DFT results

formula & symmetry & system & theory & result \\
\hline
A15 V$_3$Co & - & - & TM & DOS within ~0.4 eV of E$_F$ 1.010 states/eV per atom \\
Ti$_5$NbAl$_2$C$_4$ & P$\bar{3}$m1, no. 164 & - & HSE & DOS within ~0.4 eV of E$_F$ 0.257 states/eV per atom \\
PtSeTe & C2/m, no. 12 & - & N12 & DOS within ~0.4 eV of E$_F$ 0.365 states/eV per atom \\
Mg$_{15}$Bi & P$\bar{6}$m2, no. 187 & neutral interstitial N atom ($\mathrm{N_{i}}$), 32-atom cell & HSE & DOS within ~0.4 eV of E$_F$ 0.350 states/eV per atom \\
Ti$_2$GaN & P6$_3$/mmc, no. 194 & Bi substituting for Ga ($\mathrm{Bi_{Ga}}$), 1 in 8 & GAM & DOS within ~0.4 eV of E$_F$ 0.468 states/eV per atom \\
Y$_2$Pt$_3$AlSi$_4$ & P$\bar{4}$m2, no. 115 & neutral antisite Pt on the Y sublattice ($\mathrm{Pt_{Y}}$), 30-atom cell & r²SCAN & DOS within ~0.4 eV of E$_F$ 0.291 states/eV per atom \\
Ti$_4$VCrN$_6$ & C2/m, no. 12 & - & HSE & DOS within ~0.4 eV of E$_F$ 0.276 states/eV per atom; spin polarisation near the Fermi level -6.45 %; largest atomic spin magnetic moment 2.524 μB \\
NbMo$_{11}$Al$_4$ & I$\bar{4}$2m, no. 121 & - & SOGGA11 & DOS within ~0.4 eV of E$_F$ 0.435 states/eV per atom \\
PbGe$_4$ & Imm2, no. 44 & - & GGA-PBEsol & DOS within ~0.4 eV of E$_F$ 0.119 states/eV per atom \\
Sc$_2$Ru$_3$Sn & P$\bar{3}$m1, no. 164 & - & HISS & DOS within ~0.4 eV of E$_F$ 0.408 states/eV per atom \\
Ti2Cr2CuTe8 & Imm2 & - & AM05 & DOS within ~0.4 eV of E$_F$ 0.466 states/eV per atom; spin polarisation near the Fermi level 28.26 %; largest atomic spin magnetic moment 3.000 μB \\
GdPd2In & Fm-3m & Ca substituting for Gd, 1 in 8 & r²SCAN & DOS within ~0.4 eV of E$_F$ 0.526 states/eV per atom; spin polarisation near the Fermi level 2.20 %; net spin magnetization integrated over the cell 51.13 μB; largest atomic spin magnetic moment 7.114 μB \\